Relaxed structures from a DFT study of these cases:
- an O vacancy with added H near the interface of amorphous Al2O3 on amorphous SiO2
- an O vacancy near the interface of amorphous Al2O3 on amorphous SiO2

They can include metastable forms and reference structures, such as a clean host or a free molecule. Learned potentials proposed many of the starting structures, and made any amorphous part.

A periodic cell (Al52O147Si35, charge -2), relaxed in r2SCAN:
234
Lattice="11 0 0 0 11 0 0 0 24.3453" pbc="T T T"
Al 2.533 2.793 0.217
Al 2.235 8.828 0.164
Al 5.516 1.018 0.252
O 0.983 1.99 0.344
Si 7.084 7.363 0.356
O 4.056 9.042 0.428
O 4.095 2.018 0.532
Si 8.902 5.177 0.507
O 3.213 6.017 0.496
Al 6.003 4.799 0.715
Al 10.602 2.929 0.946
O 1.774 10.295 0.923
Al 0.357 0.373 0.954
O 7.69 4.355 1.245
Al 9.909 7.786 1.154
O 8.149 8.347 1.156
O 9.693 1.494 1.334
O 6.136 6.497 1.387
O 9.634 6.081 1.693
O 1.885 7.941 1.65
O 5.375 0.342 1.916
O 2.636 3.41 1.926
Al 2.534 6.392 2.048
O 5.45 3.891 2.064
Al 4.546 9.774 2.069
Al 4.209 2.724 2.25
O 10.986 3.644 2.51
O 10.549 8.624 2.483
O 5.863 8.661 2.553
Al 8.618 1.315 2.686
Al 7.589 9.174 2.694
Al 1.372 9.4 2.67
O 0.478 0.023 2.75
O 7.721 10.856 2.938
O 7.189 2.3 3.133
Al 7.121 4.101 3.058
Al 10.325 5.197 3.12
O 1.364 5.571 3.122
O 3.201 9.88 3.191
Al 1.613 3.739 3.338
O 3.755 6.615 3.349
Al 5.519 6.964 3.279
Al 6.017 1.018 3.651
O 8.737 4.485 3.74
O 4.426 2.002 3.856
O 8.45 8.25 3.907
O 6.215 5.409 3.95
O 9.628 1.523 4.108
Al 0.292 0.95 4.166
Al 10.313 8.019 4.226
O 1.55 2.157 4.285
O 1.048 8.63 4.341
O 10.232 6.276 4.496
O 5.498 10.552 4.535
O 2.897 4.135 4.594
Al 2.951 5.874 4.844
Al 3.811 10.172 4.841
O 5.89 7.685 4.999
Al 3.14 2.388 5.197
Al 7.595 8.057 5.436
Al 9.077 5.12 5.462
Al 9.241 2.356 5.587
O 0.215 10.866 5.579
O 3.002 0.509 5.734
O 6.584 1.447 5.716
O 10.492 3.6 5.691
Al 6.064 5.842 5.728
O 3.419 8.671 5.676
O 7.815 6.356 5.891
Al 1.688 8.343 5.931
O 7.969 9.764 5.96
O 8.119 3.581 6.14
O 4.25 6.06 6.077
O 1.722 6.576 6.092
O 10.142 8.403 6.134
Al 6.509 10.744 6.053
Al 9.65 10.251 6.469
Al 1.575 0.084 6.683
O 5.774 4.311 6.699
O 9.339 1.071 6.775
Al 6.706 2.82 6.833
Al 4.721 8.02 6.798
O 3.288 3.018 6.973
O 5.499 9.708 6.954
O 9.809 5.581 7.147
Al 10.471 4 7.397
O 1.591 9.456 7.396
Al 4.206 4.62 7.501
Al 9.891 7.279 7.543
O 1.041 1.342 7.751
O 1.127 4.255 7.812
Al 1.567 5.943 7.766
Al 2.011 2.775 8.238
O 9.837 10.234 8.253
Al 10.285 1.059 8.387
O 3.172 5.853 8.383
O 8.453 7.884 8.356
O 6.48 2.386 8.49
O 0.384 7.072 8.534
Al 6.735 7.114 8.475
O 3.975 8.699 8.455
O 9.945 2.839 8.593
Al 5.502 9.761 8.743
O 7.126 10.69 8.773
Al 2.434 9.286 9
O 4.526 4.087 9.213
Al 8.39 9.518 9.189
O 4.819 0.266 9.411
Al 6.347 3.991 9.561
O 6.319 5.848 9.648
O 6.346 8.441 9.7
Al 6.474 1.121 9.83
Al 8.835 3.371 9.919
O 2.337 10.763 9.942
O 1.794 2.682 9.984
O 10.789 0.765 10.201
Al 3.471 5.224 10.154
O 1.575 5.4 10.331
Al 0.703 6.931 10.317
O 2.066 8.073 10.287
O 8.351 1.534 10.387
Al 1.52 1.121 10.824
O 8.876 9.955 10.807
Al 4.061 10.842 10.949
O 6.048 2.766 10.961
O 4.248 6.674 11.005
Al 6.278 7.159 11.048
Si 9.395 0.435 11.051
O 10.132 3.954 11.152
O 8.031 6.892 11.159
Al 1.232 3.901 11.369
O 10.549 7.492 11.409
O 5.85 0.192 11.548
Si 3.213 7.847 11.51
O 3.915 9.249 11.646
O 3.208 4.114 11.692
O 3.05 0.901 11.984
Si 9.183 7.178 12.206
O 0.848 2.142 12.279
O 7.829 4.047 12.366
Si 6.529 3.126 12.475
O 9.677 0.759 12.601
Si 9.409 4.34 12.607
O 2.297 7.278 12.715
O 6.124 7.824 12.692
O 0.959 4.873 12.836
Si 6.17 0.34 13.133
O 9.478 5.843 13.119
Si 3.763 4.023 13.223
O 5.382 4.013 13.209
O 6.887 1.789 13.319
Si 10.614 1.86 13.335
O 8.709 8.263 13.327
Si 3.318 1.071 13.594
Si 1.803 5.986 13.6
O 9.874 3.238 13.691
Si 7.145 8.518 13.711
O 7.006 10.148 13.779
O 4.751 0.43 13.92
O 3.258 2.644 13.941
O 3.19 5.26 14.11
O 2.276 0.204 14.465
O 10.952 1.234 14.775
O 0.899 6.605 14.786
O 6.875 7.979 15.234
Si 1.149 0.533 15.568
Si 0.155 6.59 16.194
O 0.661 10.226 16.344
O 10.005 5.457 16.406
O 10.43 8.009 16.515
O 1.747 1.532 16.66
Si 6.929 7.949 16.829
O 1.305 6.353 17.299
O 7.235 9.496 17.34
O 7.933 6.785 17.351
O 5.537 7.385 17.446
Si 10.832 9.312 17.373
O 8.282 1.267 17.557
O 1.841 3.821 17.721
Si 8.966 5.592 17.654
O 8.292 4.097 17.86
O 9.597 10.093 18.043
Si 1.906 2.262 18.059
O 3.293 8.35 18.077
Si 8.101 10.685 18.072
Si 1.976 5.308 18.306
O 3.539 5.735 18.404
Si 8.095 2.612 18.513
Si 4.334 7.163 18.464
O 0.732 8.867 18.633
O 3.35 1.91 18.703
O 9.803 6.146 18.941
O 6.585 2.377 19.105
Si 2.24 8.944 19.143
O 0.81 1.733 19.157
O 2.613 10.476 19.394
O 7.407 10.909 19.541
O 1.153 5.287 19.711
O 9.112 2.536 19.795
Si 3.384 0.793 19.876
O 4.797 7.284 20.032
O 4.912 0.441 20.12
Si 6.39 1.074 20.078
Si 10.709 5.816 20.252
O 2.387 8.04 20.472
Si 0.88 1.497 20.786
O 9.729 4.803 21.044
O 2.478 1.345 21.13
Si 9.652 3.222 21.179
Si 3.719 7.527 21.241
O 0.039 0.252 21.355
O 0.062 6.905 21.352
O 0.184 2.775 21.472
O 6.593 1.582 21.575
O 10.003 9.047 22.008
O 4.258 8.771 22.131
O 3.47 6.237 22.158
O 8.688 2.841 22.406
O 8.57 0.234 22.466
Si 10.05 10.582 22.482
Si 0.057 7.945 22.576
Si 7.717 1.582 22.726
O 1.545 8.446 22.985
O 2.657 3.97 23.328
Si 5.039 9.226 23.439
O 5.418 10.75 23.436
Si 3.611 5.258 23.461
O 5.179 4.831 23.581
O 6.296 8.224 23.63
O 7.996 6.222 23.961
O 10.461 7.37 23.956
O 10.541 10.587 23.991
O 7.009 1.782 24.156
O 9.995 4.197 24.282

A periodic cell (Al52O147Si35, charge -1, net moment 1 μB), relaxed in r2SCAN:
234
Lattice="11 0 0 0 11 0 0 0 24.3453" pbc="T T T"
Al 2.205 8.816 0.136
Al 5.457 1.003 0.173
Al 2.517 2.792 0.195
O 0.97 1.99 0.345
Si 7.088 7.387 0.323
O 4.034 8.992 0.359
Si 8.864 5.177 0.489
O 3.212 5.997 0.473
O 4.09 2.044 0.551
Al 5.978 4.836 0.709
Al 10.608 2.956 0.945
O 1.757 10.283 0.915
Al 0.345 0.373 0.953
Al 9.912 7.766 1.148
O 8.163 8.358 1.13
O 7.657 4.355 1.244
O 9.696 1.535 1.366
O 6.146 6.529 1.366
O 1.901 7.936 1.641
O 9.56 6.076 1.71
O 5.356 0.224 1.79
O 2.589 3.447 1.889
Al 2.597 6.407 2.038
Al 4.509 9.682 1.99
O 5.41 3.964 2.086
Al 4.164 2.8 2.24
O 10.995 3.738 2.5
O 10.568 8.59 2.481
O 5.87 8.663 2.567
Al 8.597 1.335 2.687
Al 7.595 9.175 2.662
Al 1.365 9.392 2.657
O 0.458 0.017 2.751
O 7.679 10.87 2.883
O 7.127 2.277 3.108
Al 7.05 4.089 3.062
Al 10.149 5.153 3.132
O 3.211 9.865 3.16
Al 1.62 3.771 3.341
O 1.547 5.613 3.259
O 3.824 6.666 3.319
Al 5.562 6.985 3.302
Al 5.976 0.909 3.393
O 4.413 1.921 3.751
O 8.663 4.417 3.8
O 8.456 8.258 3.881
O 6.237 5.434 3.986
O 9.588 1.526 4.128
Al 0.268 0.965 4.155
Al 10.327 8.003 4.222
O 1.524 2.175 4.269
O 1.053 8.643 4.354
O 3.001 4.073 4.533
O 10.208 6.245 4.483
O 5.523 10.616 4.534
Al 2.92 5.838 4.729
Al 3.828 10.207 4.786
O 5.92 7.716 5.046
Al 3.158 2.36 5.145
Al 7.651 8.094 5.438
Al 9.063 5.124 5.516
Al 9.211 2.365 5.614
O 0.212 10.882 5.573
O 3.006 0.52 5.701
O 10.488 3.597 5.705
O 3.479 8.719 5.668
Al 6.06 5.883 5.764
O 6.61 1.5 5.941
O 7.829 6.39 5.934
Al 1.767 8.346 5.909
O 7.991 9.823 5.924
O 4.221 5.996 6.007
Al 6.526 10.8 6.028
O 1.728 6.586 6.062
O 10.067 8.393 6.116
O 8.156 3.623 6.252
Al 9.661 10.27 6.458
Al 1.582 0.099 6.659
O 9.377 1.09 6.806
O 5.811 4.381 6.831
Al 4.772 8.091 6.795
Al 6.739 2.89 6.943
O 3.293 3.028 6.934
O 5.605 9.724 6.989
O 9.82 5.581 7.187
Al 10.482 3.992 7.411
Al 4.149 4.675 7.423
O 1.609 9.467 7.37
Al 9.878 7.29 7.543
Al 1.554 5.971 7.728
O 1.07 1.356 7.757
O 1.14 4.266 7.825
Al 2.058 2.794 8.239
O 9.877 10.235 8.252
Al 10.331 1.061 8.386
O 3.161 5.922 8.363
O 8.45 7.894 8.391
O 3.996 8.773 8.444
O 0.385 7.102 8.52
Al 6.726 7.093 8.495
O 9.923 2.847 8.633
O 6.644 2.52 8.651
Al 5.54 9.785 8.772
O 7.172 10.698 8.897
Al 2.444 9.317 8.983
O 4.362 4.057 9.183
Al 8.465 9.534 9.208
O 4.863 0.319 9.423
Al 6.087 3.971 9.603
O 6.355 5.745 9.637
O 6.3 8.393 9.715
Al 6.514 1.11 9.921
O 2.359 10.794 9.938
O 1.8 2.705 9.99
Al 8.928 3.26 10.051
Al 3.408 5.279 10.132
O 10.802 0.794 10.219
O 1.564 5.427 10.338
Al 0.7 6.963 10.298
O 2.071 8.101 10.275
O 8.372 1.554 10.528
Al 1.546 1.15 10.836
O 8.939 9.954 10.835
Al 4.069 10.872 10.944
O 6.023 2.827 11.008
O 4.258 6.697 10.985
Si 9.453 0.423 11.12
Al 6.246 7.176 11.087
O 10.175 3.975 11.166
O 7.99 6.864 11.175
Al 1.267 3.92 11.387
O 10.513 7.483 11.373
Si 3.216 7.877 11.502
O 5.875 0.238 11.571
O 3.932 9.273 11.63
O 3.226 4.162 11.7
O 3.074 0.935 11.981
Si 9.16 7.188 12.198
O 0.875 2.178 12.296
O 7.889 4.025 12.259
Si 6.546 3.183 12.514
Si 9.453 4.366 12.626
O 9.769 0.734 12.664
O 2.296 7.293 12.695
O 6.112 7.863 12.714
O 0.951 4.895 12.843
O 9.462 5.865 13.132
Si 6.183 0.376 13.165
Si 3.788 4.074 13.233
O 5.419 4.106 13.225
O 6.885 1.84 13.348
O 8.702 8.291 13.3
Si 10.667 1.887 13.382
Si 3.333 1.1 13.597
Si 1.797 6.015 13.606
O 9.869 3.246 13.697
Si 7.149 8.546 13.729
O 7.026 10.181 13.791
O 4.759 0.447 13.931
O 3.311 2.678 13.933
O 3.188 5.297 14.115
O 2.273 0.227 14.435
O 0.025 1.348 14.845
O 0.883 6.629 14.779
O 6.908 7.991 15.241
Si 1.185 0.531 15.59
Si 0.131 6.575 16.189
O 0.612 10.212 16.279
O 9.972 5.448 16.378
O 10.411 7.992 16.517
O 1.867 1.423 16.72
Si 6.923 7.931 16.841
O 1.276 6.296 17.284
O 7.927 6.77 17.369
O 5.519 7.334 17.395
Si 10.817 9.309 17.351
O 7.208 9.474 17.369
O 8.266 1.246 17.552
Si 8.953 5.564 17.649
O 1.767 3.753 17.724
O 8.278 4.07 17.842
O 3.266 8.271 18.02
O 9.584 10.08 18.03
Si 1.911 2.207 18.105
Si 8.087 10.669 18.082
Si 1.952 5.248 18.286
O 3.523 5.656 18.335
Si 4.312 7.088 18.405
Si 8.081 2.592 18.509
O 0.739 8.886 18.598
O 3.344 1.94 18.81
O 9.805 6.085 18.937
O 6.569 2.36 19.094
Si 2.253 8.916 19.095
O 0.801 1.627 19.164
O 2.684 10.437 19.315
O 7.41 10.903 19.556
O 1.165 5.263 19.711
O 9.098 2.52 19.794
Si 3.389 0.747 19.907
O 4.771 7.203 19.974
Si 6.387 1.069 20.085
O 4.92 0.419 20.161
Si 10.713 5.776 20.251
O 2.379 8.02 20.433
Si 0.853 1.399 20.796
O 9.757 4.759 21.067
O 2.44 1.202 21.168
Si 9.666 3.176 21.18
Si 3.709 7.478 21.184
O 0.048 6.89 21.334
O 10.968 0.186 21.369
O 0.197 2.711 21.456
O 6.603 1.612 21.569
O 3.445 6.21 22.128
O 4.278 8.715 22.06
O 9.933 8.986 22.078
O 8.734 2.775 22.43
O 8.506 0.17 22.492
Si 9.99 10.531 22.514
Si 0.036 7.9 22.579
Si 7.71 1.555 22.73
O 1.515 8.448 22.96
O 2.653 3.95 23.295
O 5.295 10.768 23.334
Si 3.602 5.242 23.431
Si 5.014 9.222 23.366
O 5.173 4.825 23.565
O 6.315 8.287 23.618
O 7.981 6.227 23.934
O 10.495 7.295 23.976
O 10.491 10.577 24.023
O 6.979 1.746 24.153
O 9.976 4.209 24.284

A periodic cell (Al52O147Si35), relaxed in r2SCAN:
234
Lattice="11 0 0 0 11 0 0 0 24.3453" pbc="T T T"
Al 5.45 0.99 0.145
Al 2.204 8.8 0.112
Al 2.516 2.775 0.16
O 0.97 1.968 0.322
Si 7.082 7.371 0.307
O 4.033 8.965 0.331
O 4.092 2.038 0.531
Si 8.87 5.167 0.487
O 3.194 5.98 0.451
Al 5.986 4.822 0.696
Al 0.352 0.35 0.925
Al 10.605 2.936 0.914
O 1.778 10.272 0.904
Al 9.912 7.755 1.129
O 8.159 8.341 1.116
O 7.664 4.343 1.249
O 9.69 1.515 1.326
O 6.141 6.518 1.361
O 1.9 7.925 1.627
O 9.561 6.066 1.712
O 5.339 0.199 1.76
O 2.582 3.443 1.856
Al 2.576 6.384 2.01
Al 4.492 9.658 1.955
O 5.413 3.959 2.082
Al 4.158 2.8 2.212
O 10.98 3.706 2.484
O 10.568 8.574 2.468
Al 8.588 1.322 2.64
O 5.855 8.655 2.566
Al 7.584 9.165 2.632
Al 1.369 9.38 2.636
O 0.453 10.993 2.725
O 7.662 10.862 2.846
O 7.127 2.263 3.123
Al 7.05 4.08 3.053
Al 10.172 5.143 3.124
O 1.509 5.594 3.237
O 3.219 9.848 3.154
Al 5.967 0.887 3.336
Al 1.608 3.742 3.306
O 3.803 6.642 3.299
Al 5.543 6.968 3.273
O 4.409 1.906 3.716
O 8.669 4.402 3.808
O 8.445 8.27 3.873
O 6.245 5.436 3.985
Al 0.267 0.951 4.118
O 9.591 1.517 4.076
O 1.529 2.147 4.239
Al 10.324 8.005 4.198
O 1.056 8.643 4.345
O 2.983 4.053 4.494
O 10.186 6.254 4.473
O 5.538 10.643 4.547
Al 2.897 5.814 4.697
Al 3.84 10.213 4.765
Al 3.162 2.351 5.107
O 5.885 7.718 5.052
Al 7.612 8.113 5.409
Al 9.214 2.407 5.526
Al 9.031 5.17 5.488
O 0.226 10.885 5.558
O 3.025 0.526 5.692
O 10.523 3.593 5.669
O 3.49 8.746 5.696
Al 6.03 5.892 5.756
O 7.802 6.421 5.947
Al 1.773 8.354 5.899
O 7.979 9.833 5.914
O 4.196 5.923 5.966
O 1.719 6.593 6.048
Al 6.525 10.838 6.036
O 6.562 1.531 6.078
O 10.075 8.41 6.106
O 8.188 3.647 6.26
Al 9.661 10.259 6.396
Al 1.601 0.107 6.634
O 9.361 1.096 6.706
Al 4.785 8.153 6.832
O 3.267 3.046 6.915
O 5.828 4.411 6.897
Al 6.789 2.938 7.015
O 5.653 9.75 7.037
O 9.811 5.6 7.16
Al 10.465 4.013 7.354
Al 4.123 4.682 7.381
O 1.607 9.485 7.375
Al 9.869 7.305 7.523
O 1.075 1.363 7.75
Al 1.541 5.989 7.71
O 1.106 4.285 7.851
Al 10.324 1.054 8.222
Al 2.057 2.824 8.238
O 9.876 10.275 8.22
O 3.153 5.955 8.346
O 8.446 7.909 8.386
O 0.371 7.111 8.515
Al 6.713 7.08 8.507
O 3.997 8.853 8.481
O 9.877 2.833 8.55
O 6.772 2.631 8.755
Al 5.551 9.827 8.814
Al 2.428 9.364 8.997
O 7.19 10.739 8.996
O 4.264 4.042 9.172
Al 8.477 9.544 9.184
O 4.863 0.371 9.463
Al 5.955 3.966 9.621
O 6.389 5.683 9.631
O 6.297 8.392 9.722
Al 6.51 1.164 9.991
O 1.762 2.743 10.003
O 2.287 10.833 9.977
Al 3.391 5.335 10.111
O 10.645 1.048 10.243
Al 9.583 2.702 10.228
Al 0.692 6.987 10.29
O 2.062 8.128 10.275
O 1.573 5.462 10.362
O 8.335 1.514 10.735
O 9.044 9.873 10.815
Al 1.597 1.211 10.888
O 5.959 2.834 11.029
O 4.263 6.731 10.976
Al 4.096 10.901 10.991
Al 6.239 7.22 11.124
Si 9.424 0.331 11.228
O 10.228 3.993 11.175
O 7.969 6.868 11.19
Al 1.346 3.979 11.44
O 10.501 7.47 11.374
Si 3.206 7.902 11.505
O 5.879 0.252 11.616
O 3.918 9.3 11.635
O 3.245 4.197 11.717
O 3.109 0.99 12.001
O 7.864 4.051 12.173
Si 9.15 7.188 12.205
O 0.878 2.188 12.32
Si 6.538 3.212 12.513
Si 9.403 4.362 12.604
O 9.882 0.623 12.733
O 2.295 7.311 12.696
O 6.108 7.923 12.733
O 0.976 4.903 12.894
O 9.457 5.85 13.121
Si 6.19 0.408 13.212
O 5.436 4.154 13.234
Si 3.807 4.121 13.261
O 8.705 8.299 13.3
O 6.887 1.88 13.36
Si 10.692 1.876 13.433
Si 3.346 1.139 13.632
O 9.793 3.191 13.631
Si 1.807 6.05 13.641
Si 7.16 8.574 13.758
O 7.062 10.219 13.809
O 4.766 0.475 13.973
O 3.329 2.72 13.951
O 3.212 5.347 14.134
O 2.254 0.262 14.419
O 0.881 6.665 14.794
O 0.066 1.447 14.916
O 6.925 8.009 15.256
Si 1.203 0.545 15.623
Si 0.123 6.578 16.208
O 0.572 10.226 16.247
O 9.959 5.451 16.364
O 10.407 7.994 16.533
O 1.946 1.369 16.759
Si 6.924 7.924 16.863
O 1.268 6.266 17.289
O 7.928 6.763 17.381
O 5.515 7.309 17.375
Si 10.811 9.321 17.352
O 7.199 9.465 17.396
O 8.252 1.237 17.556
O 1.758 3.716 17.72
Si 8.95 5.549 17.651
O 8.276 4.055 17.836
O 3.257 8.235 17.992
O 9.578 10.082 18.037
Si 1.932 2.181 18.137
Si 8.08 10.665 18.102
Si 1.95 5.214 18.284
O 3.523 5.622 18.314
Si 4.305 7.056 18.384
Si 8.077 2.583 18.517
O 0.756 8.918 18.583
O 3.353 1.952 18.872
O 9.813 6.053 18.935
O 6.568 2.356 19.109
Si 2.272 8.909 19.074
O 0.811 1.575 19.167
O 2.743 10.419 19.285
O 7.417 10.904 19.579
O 1.171 5.228 19.711
O 9.101 2.507 19.796
Si 3.403 0.725 19.935
O 4.767 7.178 19.951
Si 6.395 1.071 20.109
O 4.933 0.415 20.206
Si 10.72 5.743 20.25
O 2.38 8.011 20.412
Si 0.849 1.356 20.802
O 9.765 4.734 21.077
O 2.427 1.131 21.191
Si 9.682 3.149 21.184
Si 3.708 7.462 21.16
O 0.056 6.869 21.32
O 10.937 0.165 21.378
O 0.217 2.688 21.444
O 6.623 1.625 21.588
O 4.282 8.7 22.032
O 3.446 6.199 22.11
O 9.914 8.95 22.073
O 8.778 2.728 22.45
O 8.486 0.128 22.527
Si 9.971 10.491 22.52
Si 0.03 7.873 22.566
Si 7.725 1.534 22.75
O 1.505 8.433 22.944
O 2.655 3.933 23.265
Si 5.016 9.205 23.338
O 5.293 10.752 23.314
Si 3.599 5.228 23.409
O 5.171 4.815 23.56
O 6.314 8.27 23.602
O 7.973 6.204 23.931
O 10.496 7.26 23.966
O 10.491 10.516 24.027
O 6.983 1.732 24.17
O 9.982 4.206 24.275

A periodic cell (Al52HO147Si35, charge +3), relaxed in r2SCAN:
235
Lattice="11 0 0 0 11 0 0 0 24.3453" pbc="T T T"
Al 2.445 8.491 0.048
Al 5.394 1.071 0.113
Al 2.526 2.943 0.082
O 2.936 6.421 0.231
Si 7.178 7.508 0.231
O 1.075 1.998 0.351
Si 8.957 5.264 0.403
O 4.252 8.782 0.424
O 4.094 2.202 0.456
Al 6.035 4.886 0.52
O 2.425 10.385 0.576
Al 0.904 0.26 0.721
Al 10.567 2.9 0.777
O 9.479 1.618 1.022
O 7.692 4.423 1.106
O 6.09 6.626 1.139
Al 9.911 7.797 1.252
O 8.15 8.371 1.267
Al 3.862 10.135 1.597
O 2.676 3.724 1.736
O 9.493 6.096 1.746
O 1.921 8.112 1.725
O 5.167 0.325 1.78
Al 2.408 6.43 1.934
O 5.486 4.096 2.002
Al 4.2 2.956 2.121
Al 8.506 1.282 2.344
O 10.93 3.589 2.4
O 0.646 10.939 2.502
O 10.581 8.487 2.67
Al 5.451 6.917 2.83
Al 7.482 9.156 2.817
O 7.506 10.903 2.767
Al 7.114 4.217 2.885
O 1.177 5.622 2.88
Al 1.282 9.277 2.907
Al 10.332 5.18 3.019
O 5.863 8.578 2.993
Al 1.571 3.812 3.108
O 7.19 2.356 3.21
O 3.733 6.518 3.213
O 3.119 9.981 3.183
Al 5.965 0.943 3.31
O 4.408 2.07 3.644
O 8.742 4.309 3.722
Al 0.263 1.068 3.793
O 9.58 1.501 3.751
O 6.401 5.71 3.77
O 1.549 2.198 3.991
O 8.468 8.52 4.135
O 2.781 4.156 4.408
Al 10.255 7.942 4.393
O 10.226 6.152 4.504
O 0.963 8.707 4.6
Al 8.62 2.7 4.745
Al 3.921 10.394 4.683
Al 3.209 5.769 4.793
O 5.605 0.075 4.852
Al 3.099 2.411 4.974
O 0.07 0.219 5.409
O 2.912 0.565 5.535
Al 9.124 5.082 5.52
O 3.583 8.851 5.541
Al 6.31 5.876 5.568
O 10.055 3.392 5.722
O 8.067 1.269 5.764
O 7.558 3.82 5.831
Al 7.911 8.128 5.762
O 4.594 5.487 5.859
Al 9.415 0.175 6.023
O 7.965 6.343 5.956
O 6.104 7.695 5.976
Al 1.938 8.331 5.959
O 2.076 6.57 6.079
O 9.841 8.12 6.216
Al 6.604 0.26 6.429
O 8.064 9.919 6.43
Al 1.508 0.133 6.478
O 3.397 2.968 6.7
Al 4.792 8.527 6.732
O 5.653 9.967 7.187
Al 10.598 3.792 7.332
Al 4.205 4.467 7.346
O 9.818 5.359 7.28
O 1.626 9.52 7.314
Al 7.16 3.102 7.395
Al 9.904 7.072 7.624
O 1.357 1.347 7.713
O 1.275 4.136 7.682
O 5.862 4.243 7.711
Al 1.75 5.837 7.747
O 9.902 0.031 7.795
O 6.647 1.439 7.875
Al 8.678 9.823 8.113
Al 2.417 2.778 8.315
O 3.392 5.8 8.324
O 3.969 8.649 8.351
O 0.498 6.962 8.457
O 10.021 2.663 8.575
O 8.842 8.138 8.622
Al 10.937 1.184 8.738
Al 5.506 9.541 8.917
Al 2.447 9.338 8.955
O 3.902 3.569 9.111
O 7.663 3.61 9.053
O 7.331 10.166 9.196
O 4.921 0.068 9.512
Al 5.852 3.835 9.486
Al 6.555 0.813 9.875
O 1.556 2.486 9.946
O 6.082 8.195 9.944
Al 8.933 2.98 10.011
O 2.451 10.756 9.985
Al 7.826 8.511 10.126
Al 3.574 5.158 10.174
O 1.611 5.311 10.213
Al 0.776 6.825 10.237
O 10.924 0.425 10.346
O 1.906 8.188 10.284
O 8.446 1.221 10.424
O 5.514 5.256 10.393
O 6.004 2.442 10.701
O 9.099 9.59 10.905
Al 1.651 1.035 11.006
O 10.205 3.791 11.011
O 7.942 6.932 10.99
O 3.916 6.758 11.122
Al 4.116 10.759 11.071
Si 9.494 0.134 11.15
Al 5.782 6.876 11.161
H 10.241 8.393 11.169
Al 1.25 3.803 11.296
O 10.424 7.413 11.325
O 3.14 3.969 11.634
Si 2.932 7.927 11.636
O 5.921 10.959 11.613
O 7.922 3.672 11.799
O 3.738 9.252 11.868
O 3.168 0.914 12.053
Si 6.509 2.93 12.226
Si 8.995 6.969 12.216
O 0.851 2.023 12.341
Si 9.418 4.082 12.443
O 9.759 0.507 12.679
O 0.819 4.811 12.704
O 1.906 7.269 12.686
O 6.114 7.586 12.753
O 5.417 3.893 12.932
O 9.254 5.583 12.932
Si 3.778 3.964 13.144
Si 6.213 0.214 13.199
O 6.929 1.687 13.165
O 8.646 8.072 13.296
Si 10.636 1.695 13.407
O 9.74 3.028 13.577
Si 1.651 5.882 13.579
Si 3.385 1.056 13.703
Si 7.081 8.343 13.802
O 7.021 9.981 13.796
O 3.146 5.259 13.902
O 4.821 0.394 13.989
O 3.354 2.643 13.985
O 2.291 0.208 14.497
O 0.736 6.349 14.795
O 10.998 1.254 14.879
O 6.932 7.82 15.294
Si 1.182 0.478 15.664
Si 0.04 6.474 16.252
O 0.616 10.128 16.27
O 9.855 5.388 16.469
O 10.374 7.935 16.476
O 1.82 1.399 16.78
Si 6.877 7.874 16.914
O 1.218 6.261 17.311
O 5.425 7.31 17.323
Si 10.763 9.252 17.333
O 7.135 9.439 17.357
O 7.853 6.738 17.515
O 8.172 1.218 17.621
O 1.74 3.745 17.743
Si 8.873 5.517 17.775
O 8.202 4.031 17.988
O 3.173 8.279 17.97
O 9.519 10.047 17.952
Si 8.023 10.622 18.099
Si 1.889 2.21 18.162
Si 1.919 5.233 18.325
O 3.478 5.673 18.367
Si 4.237 7.116 18.362
Si 8.025 2.537 18.625
O 0.665 8.873 18.605
O 3.329 1.968 18.862
O 9.777 6.065 19.014
Si 2.195 8.97 19.049
O 0.771 1.659 19.227
O 2.639 10.495 19.223
O 6.548 2.292 19.281
O 7.374 10.791 19.594
O 1.153 5.252 19.758
Si 3.369 0.743 19.924
O 9.084 2.431 19.878
O 4.752 7.325 19.904
O 4.878 0.368 20.245
Si 6.378 0.947 20.19
Si 10.701 5.738 20.307
O 2.355 8.157 20.435
Si 0.832 1.34 20.836
O 9.775 4.691 21.113
Si 3.691 7.562 21.103
O 2.421 1.163 21.204
Si 9.635 3.12 21.246
O 0.004 0.058 21.366
O 0.014 6.833 21.423
O 0.124 2.571 21.607
O 6.657 1.348 21.715
O 3.37 6.233 21.938
O 4.294 8.648 22.141
O 9.889 8.926 22.239
O 8.643 2.825 22.496
Si 10.111 10.473 22.599
Si 0.023 7.839 22.659
O 8.686 0.2 22.784
Si 7.771 1.516 22.857
O 1.504 8.389 22.987
O 2.45 4.158 23.264
Si 3.426 5.423 23.313
Si 5.085 9.216 23.381
O 5.114 10.786 23.396
O 6.529 8.489 23.524
O 4.952 4.935 23.589
O 8.033 6.313 23.873
O 10.53 7.262 24.111
O 10.811 10.465 24.055
O 10.085 4.308 24.226
O 6.958 1.743 24.256
